Simulation summary

When randomly distributed Si_Ti substitutional defects in Si$_2$Ti (#70) (concentration 19% on the titanium sublattice, 6.2 per 100 sites overall) is calculated with DFT (PBEsol) (remark: many defects may have changed form on relaxing), the RMS atomic displacement from lattice sites is 0.22 Å and the largest principal strain against the perfect crystal at equal volume (in any cell, uncertain by up to 2 points) is 1.7 %.
When disorder due to antisite defects in NbSi$_2$ (#180) (long-range order parameter S = 0.50, with 1 fully ordered and 0 fully disordered) is calculated with DFT (PBEsol) (remark: the lattice partly rebuilt itself on relaxing; not fully relaxed), the RMS atomic displacement from lattice sites is 0.57 Å and the largest principal strain against the perfect crystal at equal volume (in any cell, uncertain by up to 2 points) is 2.9 %.
When vacancies created by randomly removing Al atoms in AlTi (#123) (concentration 12% on the aluminum sublattice, 5.9 per 100 sites overall) is calculated with DFT (PBEsol), the RMS atomic displacement from lattice sites is 0.08 Å and the largest principal strain against the perfect crystal at equal volume (in any cell, uncertain by up to 2 points) is 2.1 %.
When randomly placed interstitial C atoms in RuAl (Pm-3m) (11.8 per 100 lattice sites) is calculated with DFT (PBEsol), the RMS atomic displacement from lattice sites is 0.23 Å, the largest principal strain against the perfect crystal at equal volume (in any cell, uncertain by up to 2 points) is 0.9 %, the average CN (interstitial–Al) is 2 and the average CN (interstitial–Ru) is 4.
When randomly distributed P_Si substitutional defects in NiSi (#62) (concentration 24% on the silicon sublattice, 12.0 per 100 sites overall) is calculated with DFT (PBEsol), the RMS atomic displacement from lattice sites is 0.05 Å and the largest principal strain against the perfect crystal at equal volume (in any cell, uncertain by up to 2 points) is 1.2 %.
When randomly placed interstitial N atoms in Ir (Fm-3m) (2.9 per 100 lattice sites) is calculated with DFT (PBEsol), the RMS atomic displacement from lattice sites is 0.09 Å, the largest principal strain against the perfect crystal at equal volume (in any cell, uncertain by up to 2 points) is 0.2 % and the average CN (interstitial–Ir) is 4.
When carbon atoms inserted at random interstitial positions in AlNi (#221) (2.8 for every 100 lattice sites, starting position chosen with an ML potential) is calculated with DFT (PBEsol) (remark: the interstitials may not be on their most stable site; many interstitials left their starting site), the RMS atomic displacement from lattice sites is 0.11 Å, the largest principal strain against the perfect crystal at equal volume (in any cell, uncertain by up to 2 points) is 0.7 %, the average CN (interstitial–Al) is 4 and the average CN (interstitial–Ni) is 2.
We ran DFT (PBEsol) on randomly distributed Ti_Al substitutional defects in Al$_3$Ti (#139) (D0₂₂ structure, 12.0 defects per 100 lattice sites, i.e. 16% of the Al sublattice) and found that its RMS atomic displacement from lattice sites is 0.06 Å and its largest principal strain against the perfect crystal at equal volume (in any cell, uncertain by up to 2 points) is 2.3 %.
When randomly distributed Si_Ni substitutional defects in Ni$_2$Si (#62) (concentration 5% on the nickel sublattice, 3.1 per 100 sites overall) is calculated with DFT (PBEsol), the RMS atomic displacement from lattice sites is 0.12 Å and the largest principal strain against the perfect crystal at equal volume (in any cell, uncertain by up to 2 points) is 1.2 %.
We ran DFT (PBEsol) on vacancies created by randomly removing Al atoms in AlRh (#221) (concentration 12% on the aluminum sublattice, 6.1 per 100 sites overall) and found that its RMS atomic displacement from lattice sites is 0.05 Å and its largest principal strain against the perfect crystal at equal volume (in any cell, uncertain by up to 2 points) is 0.2 %.
We ran DFT (PBEsol) on randomly placed W atoms on Si sites in W5Si3 (I4/mcm) (6.2 per 100 lattice sites, or 17% of the Si sites) and found that its RMS atomic displacement from lattice sites is 0.12 Å and its largest principal strain against the perfect crystal at equal volume (in any cell, uncertain by up to 2 points) is 0.5 %.
We ran DFT (PBEsol) on randomly distributed Cl_N substitutional defects in NW$_2$ (#141) (concentration 19% on the nitrogen sublattice, 6.2 per 100 sites overall) (remark: the lattice partly rebuilt itself on relaxing; a cell changed shape, which a film might not allow; not fully relaxed) and found that its RMS atomic displacement from lattice sites is 0.38 Å and its largest principal strain against the perfect crystal at equal volume (in any cell, uncertain by up to 2 points) is 5.8 %.
When antisite disorder in IrSi (Pnma) (long-range order parameter 0.90, where 1 is ordered and 0 random) is calculated with DFT (PBEsol) (remark: part may come from the host's own distortion; a cell changed shape, which a film might not allow), the RMS atomic displacement from lattice sites is 0.20 Å and the largest principal strain against the perfect crystal at equal volume (in any cell, uncertain by up to 2 points) is 6.6 %.
When disorder due to antisite defects in AlPt (#198) (long-range order parameter S = 0.75, with 1 fully ordered and 0 fully disordered) is calculated with DFT (PBEsol), the RMS atomic displacement from lattice sites is 0.26 Å and the largest principal strain against the perfect crystal at equal volume (in any cell, uncertain by up to 2 points) is 1.3 %.
We ran DFT (PBEsol) on randomly distributed Cl_C substitutional defects in CTa (#225) (concentration 24% on the carbon sublattice, 12.0 per 100 sites overall) (remark: the lattice partly rebuilt itself on relaxing; a cell changed shape, which a film might not allow; not fully relaxed) and found that its RMS atomic displacement from lattice sites is 0.43 Å and its largest principal strain against the perfect crystal at equal volume (in any cell, uncertain by up to 2 points) is 9.8 %.
We ran DFT (PBEsol) on randomly distributed Si_Mo substitutional defects in MoSi$_2$ (#139) (concentration 37% on the molybdenum sublattice, 12.2 per 100 sites overall) (remark: the lattice partly rebuilt itself on relaxing) and found that its RMS atomic displacement from lattice sites is 0.36 Å and its largest principal strain against the perfect crystal at equal volume (in any cell, uncertain by up to 2 points) is 2.5 %.
We ran DFT (PBEsol) on randomly distributed Cl_N substitutional defects in NTa (#187) (concentration 6% on the nitrogen sublattice, 2.9 per 100 sites overall) and found that its RMS atomic displacement from lattice sites is 0.05 Å and its largest principal strain against the perfect crystal at equal volume (in any cell, uncertain by up to 2 points) is 0.1 %.
When randomly placed Si atoms on W sites in W (Im-3m) (6.0 per 100 lattice sites) is calculated with DFT (PBEsol), the RMS atomic displacement from lattice sites is 0.02 Å and the largest principal strain against the perfect crystal at equal volume (in any cell, uncertain by up to 2 points) is 0.1 %.
We ran DFT (PBEsol) on randomly distributed Al_Ru substitutional defects in Ru (#194) (3.1 for every 100 atomic sites of the perfect crystal) and found that its RMS atomic displacement from lattice sites is 0.02 Å and its largest principal strain against the perfect crystal at equal volume (in any cell, uncertain by up to 2 points) is 0.2 %.
When randomly distributed Al_Cu substitutional defects in AlCu$_3$ (#59) (concentration 8% on the copper sublattice, 6.2 per 100 sites overall) is calculated with DFT (PBEsol), the RMS atomic displacement from lattice sites is 0.07 Å and the largest principal strain against the perfect crystal at equal volume (in any cell, uncertain by up to 2 points) is 1.2 %.